Calculated properties

Task: estimate the HSE06 ΔSCF on r2SCAN+rVV10 geometries result for a surface O atom (bonded to 2 Si, and to Si of the adsorbate; 0.7 Å below the adsorbate-free surface's top heavy atom) beside intact adsorbed Si(nPr)(OMe)3 on dehydrated amorphous SiO$_{2}$ surface exposing strained silicon atoms and bearing 1.4 free OH groups per square nanometer (coverage = 0.69/nm2) (remark: its lab check passed, but had no case like this; one small patch, and a learned potential made the glass; the surface is metastable, as it has a lower form).
Answer: binding energy E$_{b}$ of the oxygen 1s level with respect to the vacuum level of the surface without adsorbates (calibrated to one measured line) 538.36 eV and ΔBE(O 1s) vs. the substrate peak 0.20 eV